First-principles data

barium metagermanate [No. 189] | r²SCAN | O 2p electron count per atom (filled states): 5.2 | centre of gravity of the occupied O 2p states with respect to the top of the valence band: -1.63 eV
Y₈Ge₅P [No. 82] | r²SCAN | P 3p electron count per atom (filled states): 4.0 | occupied P 3p band center relative to the Fermi level: -3.48 eV
Sc₃NiIr₂Al₃ [No. 189] | r²SCAN | Sc 3d electron count per atom (filled states): 1.8 | occupied Sc 3d band center relative to the Fermi level: -2.52 eV | Ni 3d electron count per atom (filled states): 8.9 | occupied Ni 3d band center relative to the Fermi level: -2.29 eV | Ir 5d electron count per atom (filled states): 8.2 | occupied Ir 5d band center relative to the Fermi level: -2.96 eV
C₉H₇Br₂NO₂ [No. 9] | r²SCAN+rVV10 | C 2p electron count per atom (filled states): 2.6 | centre of gravity of the occupied C 2p states with respect to the top of the valence band: -5.47 eV | H 1s electron count per atom (filled states): 0.6 | centre of gravity of the occupied H 1s states with respect to the top of the valence band: -5.76 eV | O 2p electron count per atom (filled states): 4.4 | centre of gravity of the occupied O 2p states with respect to the top of the valence band: -4.68 eV
Mg₂Pt₉Cu [No. 123] | r²SCAN | Pt 5d electron count per atom (filled states): 9.0 | occupied Pt 5d band center relative to the Fermi level: -3.41 eV | Cu 3d electron count per atom (filled states): 9.7 | occupied Cu 3d band center relative to the Fermi level: -2.42 eV
HfRhPdAu [No. 47] | r²SCAN | Au 5d electron count per atom (filled states): 9.5 | occupied Au 5d band center relative to the Fermi level: -5.96 eV
HfPdSi [No. 11] | r²SCAN | Hf 5d electron count per atom (filled states): 3.1 | occupied Hf 5d band center relative to the Fermi level: -2.93 eV | Pd 4d electron count per atom (filled states): 9.2 | occupied Pd 4d band center relative to the Fermi level: -4.37 eV | Si 3p electron count per atom (filled states): 3.1 | occupied Si 3p band center relative to the Fermi level: -3.80 eV
BaZn2Ga6 [P4/mmm] | r²SCAN | Ga 4p electron count per atom (filled states): 2.2 | occupied Ga 4p band center relative to the Fermi level: -3.84 eV
FeCuSb2 [P-3m1] | r²SCAN | Sb 5p electron count per atom (filled states): 3.6 | occupied Sb 5p band center relative to the Fermi level: -3.55 eV
BiSBr [Pnma] | r²SCAN+rVV10 | Bi 6s electron count per atom (filled states): 2.0 | centre of gravity of the occupied Bi 6s states with respect to the top of the valence band: -9.48 eV | Bi 6p electron count per atom (filled states): 2.1 | S 3p electron count per atom (filled states): 4.6 | centre of gravity of the occupied S 3p states with respect to the top of the valence band: -1.72 eV | Br 4p electron count per atom (filled states): 5.4
Zr6MnS2 [P-62m] | r²SCAN | Zr 4d electron count per atom (filled states): 3.2 | occupied Zr 4d band center relative to the Fermi level: -1.87 eV | Mn 3d electron count per atom (filled states): 5.8 | occupied Mn 3d band center relative to the Fermi level: -2.29 eV | S 3p electron count per atom (filled states): 4.5 | occupied S 3p band center relative to the Fermi level: -5.82 eV
ScMg₃Zn₈ [No. 160] | r²SCAN | Sc 3d electron count per atom (filled states): 2.4 | occupied Sc 3d band center relative to the Fermi level: -1.69 eV | Zn 3d electron count per atom (filled states): 10 | occupied Zn 3d band center relative to the Fermi level: -7.88 eV